Computed values

## amorphous InGaZnO<sub>4</sub> (a-InGaZnO<sub>4</sub>), Ga atom (neighbours O at 1.88, 1.89, 1.95, 1.99 and 2.09 Å; nearest metal Zn at 3.08 Å; 2.48 Å from the defect) at interstitial H (charge +1; as a hydroxyl; nearest metals Ga at 2.4 Å, Ga at 2.5 Å, Zn at 2.7 Å, Ga at 3.0 Å and Ga at 3.1 Å)
LAK ΔSCF on r2SCAN geometries results
remark: not checked against measurements; a learned potential made the glass; without the cell's charged background, about 0.2 eV higher per unit of positive charge
Ga 2p core-level binding energy shift relative to the Ga average in the defect-free film: 0.47 eV